DFT results

[HSE06+D3(BJ)] C₈H₆S₂ in P2₁/c, No. 14: heat of formation = 0.04 eV per atom
[r2SCAN meta-GGA] Ir₇Ge₂Si₂ in P3m1, No. 156: heat of formation = -0.15 eV per atom
[DFT-LDA] Ru₄CoIr₇ in C2, No. 5, -3.6% uniaxial strain along [010], other dimensions held: computed electronic band gap = 0.00 eV
[r2SCAN meta-GGA] Ag₂GeO₃ (silver metagermanate) in Cc, No. 9: average Ag-site bond length (first coordination sphere) = 2.252 Å